Computed values

compound  system  functional  remark  shortest germanium–selenium distance for 5-coordinate germanium [Å]  max d(Ge-Se) for CN(Ge) = 5 [Å]
1L-GeSe in the SnS-type phase  at +2% strain along the zigzag axis with the other axis held, uniform polarization reversal at fixed lattice, at the transition state  r2SCAN+rVV10  not checked against measurements  2.47  3.43